Crystal  Symmetry  Method  Result
austinite AsCaHO5Zn  -  r2SCAN+rVV10  change of the mean refractive index with pressure 2.65 10⁻³ per GPa; largest stress-optic coefficient 3.8 per TPa; largest acousto-optic figure of merit for longitudinal sound 0.88 10⁻¹⁵ s³/kg; largest Brillouin figure n⁷p²/ρv 58.0 10⁻⁹ m² s/kg
I4Li2Zn  I-42m  r2SCAN+rVV10  change of the mean refractive index with pressure 58.69 10⁻³ per GPa; largest stress-optic coefficient 32.1 per TPa; largest acousto-optic figure of merit for longitudinal sound 75.44 10⁻¹⁵ s³/kg; largest Brillouin figure n⁷p²/ρv 601 10⁻⁹ m² s/kg
F4NbOTl  P2_1/c  r2SCAN+rVV10  change of the mean refractive index with pressure 31.69 10⁻³ per GPa; largest acousto-optic figure of merit for longitudinal sound 56 10⁻¹⁵ s³/kg; largest Brillouin figure n⁷p²/ρv 378 10⁻⁹ m² s/kg
ZrO2  P21/m  r2SCAN+rVV10  change of the mean refractive index with pressure 1.59 10⁻³ per GPa; largest stress-optic coefficient 14.5 per TPa; largest acousto-optic figure of merit for longitudinal sound 1.04 10⁻¹⁵ s³/kg; largest Brillouin figure n⁷p²/ρv 75.4 10⁻⁹ m² s/kg
Cs2I3Tl  P-3m1  DFT-r2SCAN  change of the mean refractive index with pressure 56.42 10⁻³ per GPa; largest stress-optic coefficient 97.39 per TPa; largest acousto-optic figure of merit for longitudinal sound 125 10⁻¹⁵ s³/kg
tetragonal KN3  -  r2SCAN+rVV10  change of the mean refractive index with pressure 16.53 10⁻³ per GPa; largest stress-optic coefficient 16.9 per TPa; largest acousto-optic figure of merit for longitudinal sound 7.96 10⁻¹⁵ s³/kg; largest Brillouin figure n⁷p²/ρv 341.3 10⁻⁹ m² s/kg
CsSiPTe  C2  r2SCAN+rVV10  change of the mean refractive index with pressure 93.43 10⁻³ per GPa; largest stress-optic coefficient 106 per TPa; largest acousto-optic figure of merit for longitudinal sound 351.94 10⁻¹⁵ s³/kg; largest Brillouin figure n⁷p²/ρv 4296.1 10⁻⁹ m² s/kg
CsF2NbO2  P31m  r2SCAN+rVV10  change of the mean refractive index with pressure 21.83 10⁻³ per GPa; largest stress-optic coefficient 24.3 per TPa; largest acousto-optic figure of merit for longitudinal sound 71.74 10⁻¹⁵ s³/kg; largest Brillouin figure n⁷p²/ρv 782.2 10⁻⁹ m² s/kg
NbSe4Tl3  I-43m  r2SCAN+rVV10  change of the mean refractive index with pressure 72.33 10⁻³ per GPa; largest acousto-optic figure of merit for longitudinal sound 280.3 10⁻¹⁵ s³/kg; largest Brillouin figure n⁷p²/ρv 2326.6 10⁻⁹ m² s/kg
Cs2SnCl4  Aea2  r2SCAN+rVV10  change of the mean refractive index with pressure 54.20 10⁻³ per GPa; largest stress-optic coefficient 69.12 per TPa; largest acousto-optic figure of merit for longitudinal sound 220.1 10⁻¹⁵ s³/kg; largest Brillouin figure n⁷p²/ρv 1516.8 10⁻⁹ m² s/kg
OPb  C2/c  r2SCAN+rVV10  change of the mean refractive index with pressure 55.46 10⁻³ per GPa; largest stress-optic coefficient 57.5 per TPa; largest acousto-optic figure of merit for longitudinal sound 241.69 10⁻¹⁵ s³/kg; largest Brillouin figure n⁷p²/ρv 1603.5 10⁻⁹ m² s/kg
IO4Sb2Y  P4/mmm  r2SCAN+rVV10  change of the mean refractive index with pressure 8.48 10⁻³ per GPa; largest stress-optic coefficient 31.42 per TPa; largest acousto-optic figure of merit for longitudinal sound 22.74 10⁻¹⁵ s³/kg; largest Brillouin figure n⁷p²/ρv 908 10⁻⁹ m² s/kg
Al2BaTe4  P4/nbm  r2SCAN+rVV10  change of the mean refractive index with pressure 47.79 10⁻³ per GPa; largest stress-optic coefficient 30.27 per TPa; largest acousto-optic figure of merit for longitudinal sound 78 10⁻¹⁵ s³/kg; largest Brillouin figure n⁷p²/ρv 1611.5 10⁻⁹ m² s/kg
SrZnGeSe4  I222  DFT-r2SCAN  change of the mean refractive index with pressure 37.00 10⁻³ per GPa; largest stress-optic coefficient 23.95 per TPa; largest acousto-optic figure of merit for longitudinal sound 65.9 10⁻¹⁵ s³/kg; largest Brillouin figure n⁷p²/ρv 1596.6 10⁻⁹ m² s/kg
Cl6SnTl2  Fm-3m  r2SCAN+rVV10  change of the mean refractive index with pressure 42.26 10⁻³ per GPa; largest stress-optic coefficient 18.77 per TPa; largest acousto-optic figure of merit for longitudinal sound 57.65 10⁻¹⁵ s³/kg; largest Brillouin figure n⁷p²/ρv 530 10⁻⁹ m² s/kg
KTlO  Pnma  DFT-r2SCAN  change of the mean refractive index with pressure 26.22 10⁻³ per GPa; largest stress-optic coefficient 22.94 per TPa; largest acousto-optic figure of merit for longitudinal sound 61.34 10⁻¹⁵ s³/kg; largest Brillouin figure n⁷p²/ρv 361 10⁻⁹ m² s/kg
CsRbSe  P4/nmm  DFT-PBEsol  change of the mean refractive index with pressure 25.64 10⁻³ per GPa; largest stress-optic coefficient 16.94 per TPa; largest acousto-optic figure of merit for longitudinal sound 17.61 10⁻¹⁵ s³/kg; largest Brillouin figure n⁷p²/ρv 147.4 10⁻⁹ m² s/kg
GaO6RbSn2  C2/m  r2SCAN+rVV10  change of the mean refractive index with pressure 1.65 10⁻³ per GPa; largest acousto-optic figure of merit for longitudinal sound 1.13 10⁻¹⁵ s³/kg; largest Brillouin figure n⁷p²/ρv 33.4 10⁻⁹ m² s/kg
cotunnite-type SnCl2  Pnma  r2SCAN+rVV10  change of the mean refractive index with pressure 76.47 10⁻³ per GPa; largest stress-optic coefficient 47.68 per TPa; largest acousto-optic figure of merit for longitudinal sound 285.91 10⁻¹⁵ s³/kg; largest Brillouin figure n⁷p²/ρv 2234 10⁻⁹ m² s/kg
Cl3K  Pbca  r2SCAN+rVV10  change of the mean refractive index with pressure 59.99 10⁻³ per GPa; largest acousto-optic figure of merit for longitudinal sound 131.49 10⁻¹⁵ s³/kg; largest Brillouin figure n⁷p²/ρv 1803.3 10⁻⁹ m² s/kg
Cl2Hg3Te2  I2_13  r2SCAN+rVV10  change of the mean refractive index with pressure 84.32 10⁻³ per GPa; largest stress-optic coefficient 156.8 per TPa; largest acousto-optic figure of merit for longitudinal sound 722.4 10⁻¹⁵ s³/kg; largest Brillouin figure n⁷p²/ρv 4982 10⁻⁹ m² s/kg
CuK2P  Cmcm  r2SCAN+rVV10  change of the mean refractive index with pressure 22.56 10⁻³ per GPa; largest stress-optic coefficient 99.1 per TPa; largest acousto-optic figure of merit for longitudinal sound 183.47 10⁻¹⁵ s³/kg; largest Brillouin figure n⁷p²/ρv 715.9 10⁻⁹ m² s/kg
INbO2  Pnma  r2SCAN+rVV10  change of the mean refractive index with pressure 70.95 10⁻³ per GPa; largest stress-optic coefficient 84.34 per TPa; largest acousto-optic figure of merit for longitudinal sound 551 10⁻¹⁵ s³/kg; largest Brillouin figure n⁷p²/ρv 10407.7 10⁻⁹ m² s/kg
BaBr5Sc  C2/c  r2SCAN+rVV10  change of the mean refractive index with pressure 57.64 10⁻³ per GPa; largest stress-optic coefficient 25.05 per TPa; largest acousto-optic figure of merit for longitudinal sound 108.3 10⁻¹⁵ s³/kg; largest Brillouin figure n⁷p²/ρv 858.8 10⁻⁹ m² s/kg
CsCuO  Cmcm  DFT-r2SCAN  change of the mean refractive index with pressure 43.24 10⁻³ per GPa; largest stress-optic coefficient 87.45 per TPa; largest acousto-optic figure of merit for longitudinal sound 404.55 10⁻¹⁵ s³/kg; largest Brillouin figure n⁷p²/ρv 1280.2 10⁻⁹ m² s/kg
RaS3Zr  Pnma  r2SCAN+rVV10  change of the mean refractive index with pressure 11.04 10⁻³ per GPa; largest acousto-optic figure of merit for longitudinal sound 17.97 10⁻¹⁵ s³/kg; largest Brillouin figure n⁷p²/ρv 1237.8 10⁻⁹ m² s/kg
elpasolite AlH6K2Li  -  r2SCAN+rVV10  change of the mean refractive index with pressure 7.56 10⁻³ per GPa; largest stress-optic coefficient 14.4 per TPa; largest acousto-optic figure of merit for longitudinal sound 2.14 10⁻¹⁵ s³/kg; largest Brillouin figure n⁷p²/ρv 128 10⁻⁹ m² s/kg
LiHF2  R-3m  r2SCAN+rVV10  change of the mean refractive index with pressure 3.56 10⁻³ per GPa; largest acousto-optic figure of merit for longitudinal sound 0.52 10⁻¹⁵ s³/kg; largest Brillouin figure n⁷p²/ρv 32.7 10⁻⁹ m² s/kg
INSr2  R-3m  r2SCAN+rVV10  change of the mean refractive index with pressure 9.12 10⁻³ per GPa; largest stress-optic coefficient 8.4 per TPa; largest acousto-optic figure of merit for longitudinal sound 3.66 10⁻¹⁵ s³/kg; largest Brillouin figure n⁷p²/ρv 171.7 10⁻⁹ m² s/kg
Ca2AgCl5  Cm  r2SCAN+rVV10  change of the mean refractive index with pressure 34.88 10⁻³ per GPa; largest stress-optic coefficient 15.6 per TPa; largest acousto-optic figure of merit for longitudinal sound 38.67 10⁻¹⁵ s³/kg
BaS3  P-42_1m  r2SCAN+rVV10  change of the mean refractive index with pressure 28.65 10⁻³ per GPa; largest stress-optic coefficient 13.6 per TPa; largest acousto-optic figure of merit for longitudinal sound 47.85 10⁻¹⁵ s³/kg; largest Brillouin figure n⁷p²/ρv 797.1 10⁻⁹ m² s/kg
BiCaIO2  I4mm  r2SCAN+rVV10  change of the mean refractive index with pressure 15.73 10⁻³ per GPa; largest stress-optic coefficient 15.77 per TPa; largest acousto-optic figure of merit for longitudinal sound 35.2 10⁻¹⁵ s³/kg